Simulation summary

* NaSr2LaTe4 (space group #10): MS0 volume per atom 36.2 A^3/atom
* MgK2ZnH5F (space group #107): LDA volume per atom 11.7 A^3/atom